Simulation summary

ordered FeS0.25Te0.75 (P4mm)
functional: r2SCAN
remark: doubtful: it includes the strain energy of another functional's geometry
ΔE relative to Pmm2: 48.59 meV per atom

PZT 50/50 (R3m)
functional: PBEsol
ΔE relative to Pmm2: -3.18 meV per atom

tantalum pentoxide (Pmmn)
functional: MACE-MPA-0 (machine-learned potential)
remark: doubtful
ΔE relative to Pmm2: -42.09 meV per atom

TiZrSr2O6 (P4mm)
functional: PBE+U
remark: doubtful: it includes the strain energy of another functional's geometry
ΔE relative to Pmm2: 0.20 meV per atom

FeCo3 (P4/mmm)
functional: MACE-MPA-0 (machine-learned potential)
ΔE relative to Pmm2: 5.69 meV per atom